DFT results

NbAsS in Immm, +3% uniaxial strain along [001]; rev-vdW-DF2; near-Fermi-level density of states (DOS, window half-width ≈ 0.2 eV): 0.760 states/eV per atom; strain-induced change in total energy: 7.404 meV per atom; uniaxial stress (tension positive): 4.325 GPa
cubic AlFeNiTi in F-43m, +3% biaxial strain in the (001) plane; DFT (LDA); magnetic moment: 0.00 μ_B/atom
cubic MoNbTa2 in F-43m; DFT-PBEsol; electron-phonon resistivity at 300 K: 9.7 μΩ cm
tetragonal AlAs in P4_2/mnm; DFT (LDA); minimum optical phonon frequency ω_min at the Γ point (imaginary modes negative): 24.98 1/cm